[r²SCAN+rVV10] cubic AgPF6 in Fm-3m, #225: total magnetic moment per atom = 0.00 Bohr magnetons per atom
[r2SCAN meta-GGA] CuAu-ordered Ga0.5Al0.5As in P-4m2, #115: B_0 = 74 GPa
[r2SCAN meta-GGA] (101)-oriented D022 TaAl3 surface: work function φ = 4.39 eV [experimental value: TaAl3 (phase not stated): work function 3 eV (1500 K, approximate)]
[r2SCAN meta-GGA] orthorhombic Ta2Ni3Rh3 in Pmmm, #47: mean atomic volume = 13.3 A^3/atom